DFT results

crystal & space group & case & theory & result \\
\hline
orthorhombic ZrAsTe & Immm & (0 1 0) face & r2SCAN+rVV10 & surface energy γ 0.58 J m⁻² \\
tetragonal WRu$_5$Si$_4$ & P4/mmm & - & PBEsol+DMFT at 600 K with a fixed double counting & share of the density of states projected onto magnetic ions at the poorer gap edge in dynamical mean-field theory (0 if there is no gap or a wide band sets it) 0.00 % \\
hexagonal Zr$_5$Ru$_{19}$P$_{12}$ & P$\bar{6}$2m & treated as non-magnetic & DFT-r2SCAN & bulk elastic modulus 250 GPa \\
orthorhombic SrPdIn$_3$ & Pnma & (2 1 2) face & DFT-r2SCAN & vacuum work function 3.55 eV \\
tetragonal Fe$_2$Be & I4/mcm & (3 3 2) face & DFT-r2SCAN & vacuum work function 4.44 eV \\
Y6Ni2Rh & Immm & - & DFT-r2SCAN & theoretical band gap E$_g$ 0.00 eV \\
tetragonal ordered Sn$_{0.5}$Ge$_{0.5}$O$_2$ & P$\bar{4}$2$_1$m & - & r2SCANh & formation energy from the elements -1.81 eV/atom \\
monoclinic BaAuO$_2$ & C2/m & - & DFT-HSE06 & theoretical smallest valence-to-conduction band separation at the same k-point 2.99 eV; theoretical band-gap energy (incl. SOC) 2.76 eV \\
Ca3Pd4P4 & Pmmm & - & DFT-r2SCAN & formation energy from the elements -1.06 eV/atom \\
Ti2VO4 & Imma & - & HSEsol & largest site-resolved magnetic moment 2.06 μB; μ_0M_s 0.00 T \\
monoclinic YHfF$_7$ & P2$_1$ & - & DFT-r2SCAN & formation energy from the elements -4.25 eV/atom \\
rhombohedral Ge$_3$Te$_4$ & R$\bar{3}$m & - & r2SCAN+rVV10 & formation energy from the elements -0.03 eV/atom \\
orthorhombic Cd$_2$SnO$_4$ & Pbam & - & DFT-r2SCAN & net magnetic moment μ 0.00 Bohr magnetons per atom \\
triclinic Sr$_3$Ga$_2$O$_6$ & P$\bar{1}$ & - & DFT-r2SCAN & ρ 4.70 g/cm3; energy above the lowest-energy combination of other phases 85 meV atom⁻¹; cohesive energy of the solid 5.14 eV/atom \\
monoclinic Rh$_3$In$_2$Sn$_2$ & C2/m & - & DFT-r2SCAN & shear modulus μ 33 GPa; tensile modulus 88.8 GPa \\
tetragonal Rb$_2$Ba$_6$Sb$_5$HO & I4/mcm & - & DFT-r2SCAN & shear modulus μ 16 GPa; tensile modulus 40 GPa \\
BaW2TeO9 & P21 & - & G₀W₀@HSE06 & lowest direct HSE06+G0W0 bandgap 5.73 eV; E$_g$^dir − E$_g$ (HSE06+G0W0) 0.14 eV \\
K2TeBr4 & I4/mmm & - & r2SCAN+rVV10 & formation energy from the elements -1.26 eV/atom \\
Ruddlesden–Popper Sr$_3$Ru$_2$O$_7$ & I4/mmm & - & r2SCAN+DMFT at 600 K, paramagnetic & instantaneous on-site magnetic moment m$_{inst}$ (DMFT) 1.816 μB; long-time local moment from DMFT 1.17 μB; paramagnetic DMFT band gap 0.0 eV \\
Y6Ir5 & Immm & (001) surface & DFT-r2SCAN & surface energy γ 1.26 J m⁻² \\
orthorhombic Rh$_3$Zn$_5$ & Cmmm & - & DFT-r2SCAN & net magnetic moment μ 0.00 Bohr magnetons per atom \\
cubic CrRh$_3$ & Pm$\bar{3}$m & - & DFT-r2SCAN & bulk elastic modulus 241 GPa \\
L10 MnGa & P4/mmm & - & revTPSS & net magnetic moment μ 1.24 Bohr magnetons per atom \\
orthorhombic CaW$_2$O$_7$ & Cmc2$_1$ & - & DFT-HSE06 & theoretical band gap E$_g$ 3.04 eV \\